DFT results

Q: What does hybrid DFT (HSE06) give for tetragonal SnZn₃S₄ [I4̄2m]?
A: The calculated energy gap is 1.74 eV.

Q: What does DFT (r2SCAN) give for orthorhombic Zn₂Ta [Immm] (keeping the TaPd₂ lattice)?
A: The mean nearest-neighbour distance is 2.734 angstrom and the average distance from the Zn site to its 12 nearest neighbors is 2.798 angstrom.

Q: What does hybrid DFT (HSE06) give for hexagonal HgSnSe₂ [P6₃mc] (remark: doubtful: it includes the strain energy of another functional's geometry)?
A: The ΔEf is -0.22 eV per atom.

Task: estimate the hybrid DFT (HSE06) result for trigonal AlGa₄InP₆ [P3m1].
Answer: isotropic aggregate VS 3.595 km s⁻¹ and elastic Debye temperature θD 428.8 K

Task: estimate the PBEsol+D3 result for Al3PAs2 [I-4m2] (+1% biaxial strain in the (001) plane).
Answer: V/N 22.0 Å3/atom

Task: estimate the r2SCAN+rVV10 result for orthorhombic NbGe₂ [Fddd].
Answer: V/N 16.2 Å3/atom

Task: estimate the MACE-MPA-0 (machine-learned potential) result for tetragonal B₇N₅As₂ [I4̄m2] (remark: doubtful: it relaxed to a cell whose proportions differ from the given one's by over 8%; without LO-TO splitting).
Answer: highest optical phonon frequency at Γ 1070 1/cm

Task: estimate the DFT (PBEsol) result for orthorhombic ZnCa₂Si [Amm2].
Answer: V/N 24.4 Å3/atom

Task: estimate the DD-PBE0 result for monoclinic Ta₂GaAlCa₂O₁₀ [C2].
Answer: calculated energy gap 6.36 eV

Task: estimate the DFT (r2SCAN) result for spinel Al₂CdO₄ [Fd3̄m].
Answer: lowest optical phonon frequency at Γ (imaginary shown as negative) 140.8 1/cm, average high-frequency dielectric constant 3.441, polarization-averaged long-wavelength refractive index 1.855 and birefringence (ne − no) 0.000

Q: What does HSE06+D3(BJ) give for rhombohedral ScSiSe₃ [R3̄]?
A: The V/N is 22.9 Å3/atom.

Q: What does optB88-vdW give for TaIrRhAl [I-4m2] (remark: doubtful: it includes the strain energy of another functional's geometry)?
A: The ΔEf is -0.77 eV per atom.

Q: What does MACE-MPA-0+D3(BJ) (machine-learned potential) give for stannite Cu2ZnGeS4 [I-42m] (+2.4% uniaxial strain along [001], other dimensions held)?
A: The strain energy per atom is 3.300 meV/atom and the uniaxial normal stress (compression negative) is 2.371 GPa.

Task: estimate the DFT (PBEsol) result for rhombohedral ZrLa₂MgO₆ [R3].
Answer: mass per unit volume 6.211 g/cc, mean nearest-neighbour distance 2.124 angstrom, a-axis lattice constant 5.723 angstrom, length of lattice vector c 13.84 angstrom and average distance from the Mg site to its 6 nearest neighbors 2.084 angstrom

Q: What does DFT-LDA give for orthorhombic PbRh₂Y₂Si [Imma]?
A: The ΔEf is -0.78 eV per atom.

Task: estimate the DFT (PBEsol) result for monoclinic Ag₄KCsRb₂S₄ [C2/m] (biaxial ε∥ = -1%, (100) plane) (remark: without LO-TO splitting).
Answer: highest optical phonon frequency at Γ 294 1/cm

Task: estimate the DFT (PBEsol) result for Rb4TeHI [I4mm].
Answer: elastic Debye temperature θD 131.8 K

Task: estimate the DFT (PBEsol) result for tetragonal Cu₂Mg₂Ba [I4/mmm].
Answer: ΔEf -0.02 eV per atom

Task: estimate the DFT (PBEsol) result for tetragonal GaInTe₂ [I4/mcm] (-1.5% axial strain along [100] at fixed cross-section).
Answer: strain energy per atom 0.967 meV/atom and uniaxial normal stress (compression negative) -0.742 GPa

Q: What does DFT (PBEsol) give for cubic Al₃BN₄ [P4̄3m]?
A: The ΔEf is -1.21 eV per atom.

Task: estimate the PET-OMat-S (machine-learned potential) result for tetragonal GeSi₂ [I4₁/amd] (+1% strain applied along the [100] axis).
Answer: V/N 21.5 Å3/atom

Task: estimate the DFT (r2SCAN) result for Ba2CaTaSe6 [C2/m].
Answer: V/N 29.2 Å3/atom

Task: estimate the HSE06+D3(BJ) result for PSI [C2/m].
Answer: ΔEf -0.26 eV per atom

Task: estimate the hybrid DFT (HSE06) result for hexagonal GaNiPtZr [P6̄m2].
Answer: lowest optical phonon frequency at Γ (imaginary shown as negative) 77.01 1/cm

Task: estimate the DFT (r2SCAN) result for Mg2PdO4 [Cmmm].
Answer: V/N 10.8 Å3/atom

Task: estimate the PET-MAD-S 1.6+D3(BJ) (machine-learned potential) result for monoclinic PoTeSe₄ [C2].
Answer: V/N 29.2 Å3/atom

Task: estimate the DFT (r2SCAN) result for orthorhombic NbCa₃N₃ [Cmcm].
Answer: V/N 17.1 Å3/atom

Task: estimate the DD-PBE0 result for rhombohedral Sr₂AsI [R3̄m].
Answer: calculated energy gap 2.52 eV

Q: What does hybrid DFT (HSE06) give for tetragonal K₂TeBr₄I₂ [I4/m]?
A: The ΔEf is -1.05 eV per atom.

Q: What does SCAN+rVV10 give for MgVO3 [Cmcm]?
A: The net magnetic moment μ is 0.20 Bohr magnetons per atom.

Task: estimate the DFT (PBEsol) result for CrCoNi3 [Cm].
Answer: net magnetic moment μ 0.26 Bohr magnetons per atom

Task: estimate the CHGNet 0.3.0 (machine-learned potential) result for Cs2MoOBr5 [I4mm] (-1.5% biaxial strain in the (001) plane) (remark: without LO-TO splitting).
Answer: highest optical phonon frequency at Γ 802 1/cm